Relaxed structures from a DFT study of the gas-phase abstraction MoH2(EtCp)2 + CH3 → MoH(EtCp)2 + CH4

They can include metastable forms and fragments. Learned potentials proposed many of the starting structures.

The reactants' complex (15 C, 23 H and 1 Mo atoms, doublet), relaxed in ωB97X-D3(BJ):
39
pbc="F F F"
Mo 0.741 -0.184 -0.729
C -3.06 1.003 -0.352
H -4.112 0.793 -0.1
H -2.982 2.081 -0.566
H -2.437 0.785 0.528
C -2.612 0.161 -1.543
H -3.234 0.406 -2.423
H -2.776 -0.907 -1.334
C -1.171 0.351 -1.941
C -0.376 -0.605 -2.647
H -0.709 -1.593 -2.96
C 0.887 0.011 -2.937
H 1.698 -0.441 -3.504
C 0.882 1.337 -2.393
H 1.675 2.078 -2.465
C -0.393 1.532 -1.787
H -0.716 2.438 -1.28
C -0.248 -1.166 3.021
H -0.915 -1.67 3.737
H -0.836 -0.435 2.445
H 0.505 -0.613 3.605
C 0.405 -2.18 2.085
H 1.007 -2.894 2.677
H -0.368 -2.775 1.574
C 1.31 -1.581 1.041
C 2.065 -0.381 1.158
H 2.023 0.312 1.995
C 2.879 -0.223 -0.001
H 3.59 0.581 -0.178
C 2.626 -1.353 -0.846
H 3.119 -1.563 -1.793
C 1.647 -2.187 -0.209
H 1.27 -3.143 -0.568
H -0.625 -0.65 0.108
H 0.459 1.078 0.326
C -0.313 2.92 2.084
H -0.129 2.192 2.875
H 0.502 3.549 1.721
H -1.28 2.934 1.578
